Computed values

gaseous Rh(acac)(chd)⁻, doublet, anion of: (acetylacetonato)(1,3-cyclohexadiene)rhodium
functional: ωB97X-D3(BJ)
largest O-Rh-chd angle: 143 degrees